Calculated properties

At the optB88-vdW level, hexagonal AlAuLa (P6̄m2, No. 187) shows a lowest zone-centre optic mode frequency (negative when imaginary) of 94.06 cm^-1.
According to DFT (PBEsol), Sr2Au2Bi (P4/mbm) has a lowest zone-centre optic mode frequency (negative when imaginary) of 34.22 cm^-1.
According to PET-MAD-S 1.6 (machine-learned potential), tetragonal AlIrRhTi (I4̄m2, No. 119) has a lowest zone-centre optic mode frequency (negative when imaginary) of 109.2 cm^-1.
At the PET-OMat-S (machine-learned potential) level, cubic NZr₄ (Pm3̄m, No. 221) shows a lowest zone-centre optic mode frequency (negative when imaginary) of 152.3 cm^-1.
According to PET-MAD-S 1.6 (machine-learned potential), monoclinic F₃Ga₂ (C2/m, No. 12) has a lowest zone-centre optic mode frequency (negative when imaginary) of -30.67 cm^-1.
According to DFT (PBEsol), PtAuSb2 (P-3m1) has a lowest zone-centre optic mode frequency (negative when imaginary) of 47.45 cm^-1.
According to rVV10, monoclinic C₁₀F₄N₄S₄ (P2₁/c, No. 14) has a lowest zone-centre optic mode frequency (negative when imaginary) of 17.03 cm^-1.
According to MACE-MPA-0 (machine-learned potential), rhombohedral CoIr₂Ru₂ (R3m, No. 160) has a lowest zone-centre optic mode frequency (negative when imaginary) of 73.27 cm^-1.
At the SevenNet-l3i5 (machine-learned potential) level, Na3Mg4Y (P4/mmm) shows a lowest zone-centre optic mode frequency (negative when imaginary) of 34.66 cm^-1.
At the SevenNet-l3i5 (machine-learned potential) level, HfV2NiSi2 (R-3m) (remark: doubtful: it relaxed to a cell whose proportions differ from the given one's by over 8%) shows a lowest zone-centre optic mode frequency (negative when imaginary) of 107.8 cm^-1.
According to SevenNet-0 (machine-learned potential), CeFe2Al3 (P6/mmm) (remark: not the ground state) has a lowest zone-centre optic mode frequency (negative when imaginary) of 39.16 cm^-1.
According to HSE06+D3(BJ), C8H18N2O4 (C2/m) (at 2 GPa) has a lowest zone-centre optic mode frequency (negative when imaginary) of -121.2 cm^-1.
At the MACE-MPA-0 (machine-learned potential) level, cubic NPdV₃ (Pm3̄m, No. 221) shows a lowest zone-centre optic mode frequency (negative when imaginary) of 118.8 cm^-1.
According to r2SCAN+D4, tetragonal cesium uranate (Cs₂UO₄) (I4/mmm, No. 139) has a lowest zone-centre optic mode frequency (negative when imaginary) of 68.24 cm^-1, an average high-frequency dielectric constant of 3.828, a static refractive index n(0) averaged over directions of 1.956 and a n_e − n_o of -0.199.
According to PET-OMat-S (machine-learned potential), cubic CoCuIrZn (F4̄3m, No. 216) has a lowest zone-centre optic mode frequency (negative when imaginary) of 127.1 cm^-1.
According to PET-MAD-S 1.6 (machine-learned potential), γ-ZrH (P42/mmc) has a lowest zone-centre optic mode frequency (negative when imaginary) of 156.2 cm^-1.
At the DFT (PBEsol) level, rhombohedral B₂BaHfO₆ (R3̄, No. 148) shows a lowest zone-centre optic mode frequency (negative when imaginary) of 74.06 cm^-1, an average high-frequency dielectric constant of 3.440, a static refractive index n(0) averaged over directions of 1.855 and a n_e − n_o of -0.151.
According to DFT (PBEsol), brannerite-type ZnV2O6 (C2/m) has a lowest zone-centre optic mode frequency (negative when imaginary) of 76.47 cm^-1, an average high-frequency dielectric constant of 6.251 and a static refractive index n(0) averaged over directions of 2.500.
According to DFT (PBEsol), tetragonal BaCdFP (P4/nmm, No. 129) has a lowest zone-centre optic mode frequency (negative when imaginary) of 58.85 cm^-1.
According to MACE-MPA-0 (machine-learned potential), Ca2SnGeO6 (I4/m) has a lowest zone-centre optic mode frequency (negative when imaginary) of -145.8 cm^-1.
According to PET-OMat-S (machine-learned potential), orthorhombic ordered PbHg₃Se₂Te₁.₅S₀.₅ (Fmm2, No. 42) has a lowest zone-centre optic mode frequency (negative when imaginary) of 11.15 cm^-1.
According to DFT (PBEsol), monoclinic ordered Cs₂Mg₀.₅Cd₀.₅Ge (C2/m, No. 12) has a lowest zone-centre optic mode frequency (negative when imaginary) of 34.37 cm^-1.
According to SevenNet-0 (machine-learned potential), Hf2TiWC4 (C2/m) has a lowest zone-centre optic mode frequency (negative when imaginary) of 89.65 cm^-1.
According to DFT (PBEsol), tetragonal Al₂CuMnPt₂Ti₂ (P4̄m2, No. 115) has a lowest zone-centre optic mode frequency (negative when imaginary) of 78.40 cm^-1.